According to r²SCAN+rVV10, a vertical Mo$_{0.5}$W$_{0.5}$S$_{2}$/SnSe$_{2}$ heterostructure of monolayers has a binding energy per unit area of 15.1 meV/Å^2, a separation between the two sheets of 3.44 angstrom and an interface dipole energy of 0.0197 eV.
At the r²SCAN+rVV10 level, the MgBr$_{2}$(0001)/GaP(110) interface, coincidence cell 3 shows a separation work of 0.168 J/m², a smallest cross-interface atomic separation of 3.57 angstrom and an interface dipole potential of -0.123 eV.
At the r²SCAN+rVV10 with HSE06 band edges level, SrAgP(0001) contacted by Cs(111) (remark: this method failed a lab check: a barrier's change between two metals on one substrate) shows an n-type Schottky barrier height of 0.809 eV and a p-type Schottky barrier height of 0.134 eV.
According to r²SCAN+rVV10, the cubic NbN(100)/Cu$_{2}$CdSiS$_{4}$(010) interface (remark: this method failed a lab check: work of separation) has a separation work of 0.736 J/m².
At the r²SCAN+rVV10 level, the AgInSe$_{2}$(110)/RbNdS$_{2}$(10-14) interface, coincidence cell 2 shows a separation work of 0.545 J/m², a smallest cross-interface atomic separation of 2.52 angstrom and an interface dipole potential of 1.52 eV.
At the r²SCAN+rVV10 level, the Xe(111)/InP(111)B interface, coincidence cell 3 shows a separation work of 0.193 J/m², a smallest cross-interface atomic separation of 3.72 angstrom and an interface dipole potential of -0.460 eV.
According to HSE06 + SOC, a Zn$_{0.375}$Cd$_{0.625}$Se/Cd$_{0.3125}$Mg$_{0.6875}$S$_{0.4375}$Se$_{0.5625}$ heterostructure grown on InP(001) has a ΔE$_{c}$ (Cd$_{0.3125}$Mg$_{0.6875}$S$_{0.4375}$Se$_{0.5625}$ relative to Zn$_{0.375}$Cd$_{0.625}$Se) of 0.617 eV, a ΔE$_{v}$ (Zn$_{0.375}$Cd$_{0.625}$Se relative to Cd$_{0.3125}$Mg$_{0.6875}$S$_{0.4375}$Se$_{0.5625}$) of 0.723 eV, a calculated band gap of Zn$_{0.375}$Cd$_{0.625}$Se of 1.62 eV and a calculated band gap of Cd$_{0.3125}$Mg$_{0.6875}$S$_{0.4375}$Se$_{0.5625}$ of 2.96 eV.
At the r²SCAN with HSE06 band edges level, the interface between CoSi and CdS(0001) (remark: this method failed a lab check: a barrier's change between two contacts on one III–V crystal; this method failed a lab check: a barrier's change between two nitrides or other such compounds on Si or Ge) shows an n-type Schottky barrier height of 0.189 eV and a p-type Schottky barrier height of 1.97 eV.